We ran DFT (PBE) on a neutral As interstitial in lautite (CuAsS) in Pnma (24-atom cell, from the pure elements) and found that its defect formation energy is 2.03 eV. When a neutral Al vacancy in AlGa2N3 in #44 (simulation box of 30 atoms) is calculated with r2SCAN meta-GGA, the mean outward shift of the defect site's first shell of neighbours is 0.218 Å and the largest shift of a host atom is 0.248 Å. As measured, undoped Si3N4 (amorphous) has a band gap of 5.0 eV (approximate value). We ran PBE0@PBE on a neutral O interstitial defect in β-Si3N4 in #176 (simulation box of 28 atoms) and found that its computed widest gap near the Fermi level is 6.151 eV and its computed gap between filled and empty levels is 6.151 eV. When ordered Sn0.5Ge0.5 in #44 is calculated with DFT-LDA, the density of states within about 0.4 eV of the Fermi level is 0.091 states/eV per atom.